Simulation summary

Crystal & Space group & Case & Method & Remark & Result & measured \\
\hline
C3 Sc4 & I$\bar{4}$3d, #220 & silver replacing scandium (Ag$_{\mathrm{Sc}}$), 1 in every 16 substituted & optB86b-vdW & doubtful: it includes the strain energy of another functional's geometry & substitution energy 3.79 eV & - \\
Cu1 Ni1(001) surface & C2/m, #12 & slab thickness = 17.0 Å & vdW-DF-cx & doubtful: it includes the strain energy of another functional's geometry & surface energy 2.56 J/m2 & - \\
O6 Se2 Ti1 & R3, #146 & scandium replacing titanium (Sc$_{\mathrm{Ti}}$), 1 in every 4 substituted & DFT-LDA & - & calculated widest gap near the Fermi level 2.212 eV; calculated gap between filled and empty levels 0.000 eV & - \\
La3 N6 Ta2 & - & (101)-cut slab, roughly 12 angstroms thick & GGA-PBEsol & - & lattice constant a 4.047 Å; lattice constant b 20.36 Å; mean distance to the nearest neighbour 2.114 Å; height between the outermost atoms 11.40 Å & - \\
Cu1 Ga1 Ir1 V1(110) surface & F$\bar{4}$3m, #216 & slab thickness = 14.7 Å & PET-OMat-S (machine-learned potential) & - & surface energy 1.57 J/m2 & - \\
tetragonal Zn$_2$TiO$_4$ & - & - & GGA-PBEsol & - & energy of formation -2.17 eV/atom & formation enthalpy = -1649.8 kJ/mol (tetragonal, 298 K) \\
YMoO3 & Pnma & (100) surface, 11.8 Å film & HSE & not the ground state & surface energy 1.45 J/m2 & - \\
Ge3 Ti4 V1(101) surface & I4/mcm, #140 & slab thickness = 11.1 Å & HSE12s & doubtful: it includes the strain energy of another functional's geometry & surface energy 2.10 J/m2 & - \\
Al3 As3 Ga2 Sb2 & Imm2, #44 & neutral vacant aluminum site (Va$_{\mathrm{Al}}$) (next to 4 Sb), supercell of 30 atoms & r²SCAN & - & mean outward shift of the defect site's first shell of neighbours -0.303 Å; largest shift of a host atom 0.341 Å & - \\
Ge1 Nb2 Ni2 Si1(110) surface & Pmc2$_1$, #26 & slab thickness = 9.8 Å & HSE & doubtful: it includes the strain energy of another functional's geometry & surface energy 2.72 J/m2 & - \\
PtCuAl & P-3m1 & - & r2SCAN+SOC & - & density of states within about 0.2 eV of the Fermi level 0.300 states/eV per atom & - \\
Ge1 Ta1 V1 & Pnma, #62 & - & vdW-DF2 & doubtful: it includes the strain energy of another functional's geometry & energy of formation -0.09 eV/atom & - \\
Co6 Ta1 Ti5(010) surface & Cmmm, #65 & slab thickness = 18.8 Å & r²SCAN & doubtful & mean distance to the nearest neighbour 2.551 Å; distance between the film's outermost nuclei 17.13 Å; shortest distance between two atoms 2.403 Å & - \\
Au2 Sn1 Sr1 Zn1(100) surface & I$\bar{4}$m2, #119 & slab thickness = 11.0 Å & HISS & doubtful: it includes the strain energy of another functional's geometry & surface energy 0.83 J/m2 & - \\
Al2 Co3 Mg1(110) surface & P4/mmm, #123 & slab thickness = 4.0 Å & HSE & - & density of states within about 0.2 eV of the Fermi level 0.151 states/eV per atom; spin polarisation near the Fermi level 73.75 %; largest spin moment on one atom 1.838 μB & - \\
Ni1 Pd3 Pt4 Sn4 & Cm, #8 & - & r²SCAN & doubtful: a label or description may not fit the structure that was computed & energy of mixing from PdPtSn and NiPtSn in the P21/m structure 19.28 meV/atom & - \\
As2 Fe1 P2 Si4 & P1, #1 & - & r²SCAN & - & energy of mixing from FeSi4P4 and FeSi4As4 in the P1 structure 16.05 meV/atom & - \\
C6 Mo1 Nb2 W3 & Pmm2, #25 & - & SCAN & - & density of states within about 0.4 eV of the Fermi level 0.445 states/eV per atom & - \\
In1 La1 Sc1 & P4/nmm, #129 & zinc replacing indium (Zn$_{\mathrm{In}}$), 1 in every 8 substituted & r²SCAN & - & lattice constant a 4.827 Å; lattice constant c 7.644 Å; mean distance from the doped site to its 9 nearest neighbours 3.175 Å; change in volume per atom -1.509 % & - \\
Li1 Na1 Po1 & P4/nmm, #129 & antimony replacing polonium (Sb$_{\mathrm{Po}}$), 1 in every 8 substituted & TASK & doubtful & net spin moment of the cell 0.276 μB; largest spin moment on one atom 0.090 μB & - \\
La8 Pd1 Sn2 & - & (001)-cut slab, roughly 13 angstroms thick, using the ordered phase's crystallographic axes & GGA-PBEsol & - & lattice constant a 5.402 Å; lattice constant b 19.23 Å; mean distance to the nearest neighbour 3.086 Å; height between the outermost atoms 11.85 Å & - \\
Ti4Ta3NbC8 & C2/m & P substituting for C (site 2 of 4), 12.5% P & GGA-PBEsol & - & density of states within about 0.4 eV of the Fermi level 0.352 states/eV per atom & - \\
Al1 In2 Sb3(100) surface & Cmc2$_1$, #36 & slab thickness = 8.9 Å & r²SCAN & - & work function 4.55 eV & - \\
CoCu & R-3m & (11-20) surface, 5.0 Å film & GGA-PBEsol & - & net moment 0.87 μB/atom & - \\